{"compound": "Mg2Pd", "space_group": "No. 189", "method": "r2SCAN", "volume [Å^3/atom]": 18}